DFT results

| formula | space group | system | method | remark | result |
|---|---|---|---|---|---|
| monoclinic HfO2 | P21/c | Lu on Hf's site next to Si on Hf's site | r²SCAN | - | binding energy Eb for Lu_Hf¹⁻ + Si_Hf¹⁺ -> (Lu_Hf-Si_Hf)⁰ (positive means attraction) 0.59 eV; binding energy Eb for Lu_Hf¹⁻ + Si_Hf⁰ -> (Lu_Hf-Si_Hf)¹⁻ (positive means attraction) 0.34 eV |
| cubic Cd3BeS4 | P-43m | Cd vacancy defect (Vac_Cd) | r2SCAN with HSE06 band edges | further charges may be stable | ZPL position for electron capture by a center of charge -1 1.37 eV; Franck–Condon relaxation energy on electron trapping by the -1 charge state 0.49 eV; mean phonon energy of the q → q − 1 electron-capture transition with q = -1 33 meV; lower-bound Huang-Rhys factor for capture of an electron by the defect with charge -1 14.7; classical ΔEb for nonradiative electron capture at charge -1 0.40 eV; Eem (radiative e⁻ capture, initial charge -1) 0.88 eV |
| NiAs-type CuSn | P63/mmc | (10-10) surface, ending in Sn over 2 Cu | r²SCAN | - | half the trace of the surface stress tensor (tensile positive) -0.3 N/m |
| monoclinic KSi2P3 | C2/c | Si-on-P antisite (Si_P), on the 8f position with (x, y, z) = (0.13, 0.19, 0.32) | r2SCAN with HSE06 band edges | - | number of unpaired electrons per defect of charge +1 0.00; number of unpaired electrons per defect of charge 0 1; number of unpaired electrons per defect of charge -1 0.00 |
| hexagonal GdAgSi(0001) surface | P-62m | Gd3Si-terminated, with Ag3Si2 beneath | r²SCAN | - | work function φ 3.4 eV |
| trigonal Li3DySb2 | P-3m1 | Li vacancy defect (Vac_Li), Wyckoff position 1a (0, 0, 0) | HSE06 | 4f levels left out | ε(0/1-) − Ev 0.00 eV; Ec − ε(0/1-) 0.12 eV |
| hexagonal K6Na3AlSb4(10-10) surface | P6_3/mmc | terminated by 4 K, with 2 Na beneath, from the bulk band edges | r2SCAN+rVV10 | - | E_vac − E_CBM 1.1 eV |
| diamond (C) | - | Al–N defect pair (Al_C–N_C) | r²SCAN | - | minimum energy found with respect to the nearest pair for charge 0 and defect–defect distance 2.52 Å 2.25 eV; minimum energy found with respect to the nearest pair for charge 0 and defect–defect distance 2.95 Å 2.31 eV; minimum energy found with respect to the nearest pair for charge 0 and defect–defect distance 3.56 Å 2.44 eV |
| YOF | R-3m | S migration by the interstitial mechanism, rhombohedral, charge -2 | r²SCAN | In r2SCAN a form with the displaced host atom further from the guest, or the host further rearranged, lies up to 0.2 eV below the lowest compact form | Em in the (0 0 1) plane 0.76 eV; Em (3D, upper bound) 2.50 eV |
| YAg2GaS4 | P1 | interstitial H, in the growth that favours it most | r2SCAN with HSE06 band edges | - | ΔHf (EF = E_VBM + Eg/2) 1.06 eV |
| ZnO | - | interstitial Br diffusion, q = -1 | r²SCAN | this method missed its lab check | migration energy for three-dimensional diffusion 0.95 eV |
| orthorhombic Ti2B3(110) surface | Cmcm | Ti-terminated, with Ti and B beneath | r²SCAN | - | surface energy σ 3.8 J/m2 |